Calculated properties

According to r²SCAN, KCu6As3 [Cm] has a net spin moment of 0.00 μB per atom.

According to r2SCAN+U+rVV10, FeCl3 [P63/mcm] has a net spin moment of 0.00 μB per atom.

At the r²SCAN level, Na2CuF4 [P21/c] shows a net spin moment of 0.14 μB per atom.

According to r2SCAN+U+rVV10, CaCoSi2O6 pyroxene has a net spin moment of 0.00 μB per atom.

At the r²SCAN level, VFeP2 [Pmn21] shows a net spin moment of 0.72 μB per atom.

At the HSE level, Li4SiO4 (tetralithium orthosilicate) [P-43n] shows a net spin moment of 0.00 μB per atom.

At the r²SCAN level, Ba2RhO4 [I4/mmm] (remark: the magnetic order is undecided) shows a net spin moment of 0.16 μB per atom.

At the r²SCAN level, LaNi2As2 [I4/mmm] shows a net spin moment of 0.00 μB per atom.

At the r²SCAN level, LaOsO4 [Cmc21] shows a net spin moment of 0.00 μB per atom.

According to r²SCAN, CuNiO(PO4) [C2/c] has a net spin moment of 0.00 μB per atom.

At the r²SCAN level, Al(CO3)F [P-62c] shows a net spin moment of 0.00 μB per atom.

At the r²SCAN level, BaSeS2 [P-421m] shows a net spin moment of 0.00 μB per atom.

According to r2SCAN+U, FeO(OH) [I41md] has a net spin moment of 0.00 μB per atom.

At the r2SCAN+rVV10 level, K4PtTeSe4 [Pmmm] shows a net spin moment of 0.00 μB per atom.

According to r2SCAN+rVV10, Cs4AsI [Pmn21] has a net spin moment of 0.00 μB per atom.

At the r2SCAN+rVV10 level, Na2ZrGeSe4 [P2/m] shows a net spin moment of 0.00 μB per atom.